Simulation summary

| crystal | system | functional | remark | base-10 logarithm of the gas pressure in bar at 25 °C | base-10 logarithm of the gas pressure in bar at 100 °C | base-10 logarithm of the gas pressure in bar at 400 °C |
|---|---|---|---|---|---|---|
| added oxygen atom in amorphous MoN | mean over cells, most stable site half filled in equilibrium with ideal triplet O2 gas | RPBE on rescaled r²SCAN geometries | not checked against measurements; a most stable site has a host atom moved to another place, and a lower one may have been missed; a learned potential made the glass | -70.4 | -54.3 | -26.0 |
| added oxygen atom in amorphous W$_2$N | mean over cells, most stable site half filled in equilibrium with ideal triplet O2 gas | PBEsol on rescaled r²SCAN geometries | not checked against measurements; a cell of the glass isn't fully settled; a learned potential made the glass | -92.9 | -72.3 | -35.8 |
| added hydrogen atom in amorphous Ti$_{60}$Ni$_{40}$ | gas-phase H$_2$ in equilibrium with the half-filled most stable site, ideal-gas approximation, mean over simulation cells | RPBE on rescaled r²SCAN geometries | the same calculation in r2SCAN missed its lab check on diffusion barriers; a learned potential made the glass | -11.6 | -7.9 | -1.2 |